A Cl atom (bonded to Ge of the surface; one of 2 alike) of reacted Cl2 (split into 2 × Cl (on Ge)) on Ge(100)-(2×1), with one H on each dimer atom (coverage 0.78 per nm²) was studied in HSE06 ΔSCF on r2SCAN+rVV10 geometries (remark: not checked against measurements; other products may be lower), where its chemical shift ΔE_b of the chlorine 2p3/2 binding energy relative to chlorine bonded to chlorine in Cl2 vapour equals -4.73 eV. The reaction Si-O + HF → Si-F + H-O of one molecule with one Si-O bond in amorphous Na2Si2O5 (at one 1.57 Å bond picked for a low transition state, with the attacked Si bonded to 4 O, and the leaving O to 1 Si and 3 Na at angles of 94°, 99° and 127° to the bond) was studied in rev-vdW-DF2 on r2SCAN+rVV10 geometries (remark: barely checked against measurements; a learned potential made the glass; other bonds change too; probably about 0.2 eV too low, to judge by coupled cluster on molecules; the search is unsure in glasses with a metal; includes the molecule's move from another atom, where it may react more easily; the attacked bond doesn't fully break; a higher saddle may lie on the way), where its E_a (from the molecule's lowest state next to the bond) equals 0.07 eV. The etch step (*O)3SiF + HBr(g) → (*O)2SiBrF + *OH (HBr breaking the Si-O back bond) on amorphous SiO2 with 4.1 OH per nm² (at the Si that starts bonded to F at 1.58, O at 1.60, O at 1.61 and O at 1.63 Å, whose 1.63 Å bond breaks, 1.45 nm² cell) was studied in r2SCAN+rVV10 (remark: one patch of a glass that a learned potential made; one site of one small amorphous model; the reference surface relaxed to a lower form; the surface is metastable, as it has a lower form), where its ZPE(TS) − ZPE(adsorbed reactant) equals 0.08 eV, its ZPE correction to the transition-state energy relative to the separated reactants equals 0.11 eV, its zero-point energy term in the adsorption energy of the pre-reaction complex equals 0.03 eV and its zero-point energy correction to the reaction energy relative to the separated reactants equals 0.12 eV. the intermediate in the aqueous cleavage of the Al-P bond of AlCl2(H2O)-PH2 (a cluster model of AlP) by water (3 further explicit waters, in pure water, hydrolysis; at this point: with the bond whole and no new group other than water on the metal) was studied in B3LYP-D4/C-PCM, where its d(Al–P) for the bond to the leaving group equals 2.600 Å. An O atom (bonded to 4 Zn; 3.75 Å from the defect) at an O vacancy (charge 0; the missing O was bonded to 1 Ga and 2 Zn; nearest metals Zn at 1.6 Å, Zn at 1.6 Å, Ga at 2.4 Å, Zn at 2.7 Å and Zn at 2.8 Å) in gallium zinc oxide (amorphous, 1 Ga per 5 Zn) was studied in LAK on r2SCAN geometries (remark: such values missed their lab check; a learned potential made the glass), where its ¹⁷O NMR quadrupolar coupling parameter C_Q equals 2.24 MHz. Mg on Ga's site next to Sn on Ga's site in β-Ga2O3 [C2/m] (charge +1, spin 1/2, on the Ga site with 6 O at a mean 2.00 Å and the Ga site with 6 O at a mean 2.00 Å, about C1 symmetry, nucleus: Mg with 6 O at 1.98 to 2.12 Å, part of the defect, 2.12 Å from the atom with the most spin) was studied in DD-PBE0 on HSE06 geometries (remark: the isotropic part lacks core polarization), where its isotropic hyperfine constant a(²⁵Mg) equals 2.05 MHz and its b(²⁵Mg) = (A∥ − a)/2 equals -0.30 MHz. Within r2SCAN molecular dynamics, one impact of a neutral 5 eV F atom on clean (111) surface of copper (incident along the normal, on a line that passes 0.71 Å from Cu at the top and 1.90 Å from Cu at the top, slab at 0 K, depths below the host's highest atom, negative above it) (remark: the total energy wasn't well conserved; one trajectory, not a mean) is found to have a total kinetic energy of the slab atoms after 1.1 fs of 0.00 eV, a total kinetic energy of the slab atoms after 8.3 fs of 0.01 eV, a total kinetic energy of the slab atoms after 15.1 fs of 0.01 eV, a total kinetic energy of the slab atoms after 21 fs of 0.90 eV, a total kinetic energy of the slab atoms after 25.5 fs of 3.23 eV and a total kinetic energy of the slab atoms after 35 fs of 3.46 eV. An O atom (bonded to 1 In and 3 Zn; 2.80 Å from the defect) at an O vacancy (charge +2; the missing O was bonded to 3 In and 1 Zn; nearest metals In at 2.3 Å, In at 2.4 Å, In at 2.7 Å, Zn at 2.8 Å and Zn at 3.2 Å) in amorphous In-Zn oxide (In:Zn = 1:5) was studied in HSE06 on r2SCAN geometries (remark: such values missed their lab check; a learned potential made the glass), where its ¹⁷O NMR quadrupolar coupling parameter C_Q equals 4.55 MHz.